Simulation summary

Q: What does ωB97X-D3(BJ) give for gaseous ScH3⁺ (doublet, rearranged, cation of: scandium trihydride)?
A: The ω_1 (harmonic, 6 modes in ascending order) is 225 cm⁻¹, the ω_2 (harmonic, 6 modes in ascending order) is 345 cm⁻¹, the ω_3 (harmonic, 6 modes in ascending order) is 531 cm⁻¹, the ω_4 (harmonic, 6 modes in ascending order) is 892 cm⁻¹, the ω_5 (harmonic, 6 modes in ascending order) is 1696 cm⁻¹ and the ω_6 (harmonic, 6 modes in ascending order) is 4105 cm⁻¹.

Task: estimate the LAK on r2SCAN geometries result for Si3Ge (P-4m2) with Ga on 2.08% of the Si sites (7.5×10²⁰ cm⁻³) (ordered alloy, periodic array of neutral dopants, site beside 2 Si and 2 Ge, at the undoped r2SCAN lattice, site symmetry mm2, no spin-orbit coupling) (remark: the same calculation in HSE06 missed its lab check; another form is close in energy, and other methods may prefer it).
Answer: optical (conductivity) effective mass of holes in the c direction (undoped host, RBA, same carrier density) 0.359 m0 and conductivity effective mass perpendicular to c for the undoped host with rigid bands at the same hole concentration 0.358 m0

Task: estimate the r2SCAN+rVV10 result for an unsupported (011) nanosheet comprising 7 cationic layers of orthorhombic Pca21-Hf0.5Zr0.5O2 (polar axis along c, alternating Hf and Zr planes, clean surfaces) (remark: not checked against measurements; it may have no barrier to the lower form; only metastable).
Answer: mean Bader charge of the cations in cation layer 1 from the face the polarization points toward 2.58 e, mean Bader charge of the cations in cation layer 2 from the face the polarization points toward 2.66 e, mean Bader charge of the cations in cation layer 3 from the face the polarization points toward 2.66 e, mean Bader charge of the cations in cation layer 4 from the face the polarization points toward 2.67 e, mean Bader charge of the cations in cation layer 5 from the face the polarization points toward 2.67 e and mean Bader charge of the cations in cation layer 6 from the face the polarization points toward 2.66 e

Task: estimate the a collision-limit estimate on r2SCAN-D4//PBE0-D3(BJ) result for the gas-phase reaction [ZnCl(NEtMe)]2 → 2 ZnCl(NEtMe) (remark: not checked against measurements).
Answer: maximum possible log10 k∞ at 200 °C, k∞ in s⁻¹ 1.1, maximum possible log10 k∞ at 300 °C, k∞ in s⁻¹ 4.5 and maximum possible log10 k∞ at 400 °C, k∞ in s⁻¹ 6.9

Task: estimate the r2SCAN meta-GGA result for P at the Ir(111)/α-quartz SiO2(0001) coincidence interface with O-terminated SiO2 (one impurity atom per 0.83 nm², near-coincidence match of 13:4 surface cells, in-plane rotation 13.9°, misfit accommodated by straining SiO2 -0.4% and -0.4%) (remark: not checked against measurements; an idealized interface, with no sites tried inside the SiO2; the partner has distorted).
Answer: segregation energy at the most stable site, relative to a substitutional site in bulk Ir (negative = favorable segregation) -3.92 eV

Task: estimate the DFT (PBEsol) result for the band of the O-H stretch of OH bonded to Hf (the 2nd highest in wavenumber of 3 such; one mode per cell) at the reacting site before the step Hf-O-H* + HfCl4 → Hf-O-HfCl3* + HCl (earlier: HfCl4 binds at O-H and loses Cl as HCl, then H2O replaces the grafted group's Cl with OH, releasing HCl (three times)) on (101) surface of α-cristobalite SiO2 with 4.9 Q³ silanols/nm² (supercell cross-section 1.6 nm²) (remark: such values missed their lab check in r2SCAN+rVV10).
Answer: vibrational frequency in the harmonic approximation 3752 cm⁻¹

Q: What does HSE06 on r2SCAN geometries give for β-Ga2O3 (C2/m) with Al on 4.17% of the Ga sites (1.6×10²¹ cm⁻³) (periodic array of neutral dopants, site beside 6 O, at the undoped r2SCAN lattice, site symmetry m, no spin-orbit coupling) (remark: this method missed its lab check; another form is close in energy, and other methods may prefer it)?
A: The computed Eg(doped) − Eg(undoped), taken between host-like band edges is 0.023 eV.

Q: What does B3LYP-D4/C-PCM with no outer waters give for the monoanion [Hf(OH)5(H2O)]⁻ in water solution (singlet state, octahedral geometry)?
A: The harmonic frequency of the highest-energy normal mode is 3857 cm⁻¹.

Q: What does r2SCAN meta-GGA give for iridium at the indium position (IrIn) in bixbyite indium(III) oxide (space group Ia-3) (most favourable atomic arrangement for each defect charge) (remark: not checked against measurements)?
A: The defect relaxation volume in charge state +2 at EF = E_VBM is -2.9 Å^3 and the relaxation volume in charge state +2 with the Fermi level at the conduction band minimum is 7.9 Å^3.

Task: estimate the B3LYP-D4/C-PCM result for the GeF3-H + CH3CO3H reaction (Ge–H oxidation, aqueous) (1 M etchant, +3 explicit H2O, multi-step oxidation) (remark: this method missed its lab check; ωB97M-V's barriers for Ge and SiGe are far above those from measured etch rates).
Answer: free energy difference at 25 °C between the two points that fix the ωB97M-V barrier (upper minus lower) 86.0 kJ/mol

Q: What does transition-state theory on r2SCAN+rVV10 give for a single Ru adatom on Ta(110) with Pd in a quarter of its top layer (remark: not checked against measurements; the added element's arrangement is assumed)?
A: The Γ_hop per path in the easiest direction at 25 °C is 4e-07 s⁻¹, the Γ_hop per path in the easiest direction at 100 °C is 0.0024 s⁻¹, the Γ_hop per path in the easiest direction at 250 °C is 47 s⁻¹ and the Γ_hop per path in the easiest direction at 400 °C is 11000 s⁻¹.

Q: What does rev-vdW-DF2 give for the reaction Al(N(CH3)2)2(EtCp)* → Al(N(CH3)2)(EtCp)* + N(CH3)2* on Al/Ir-terminated IrAl(110) (remark: this method puts whole depositions too far uphill)?
A: The ΔEr (each adsorbed species calculated separately) is -0.01 eV.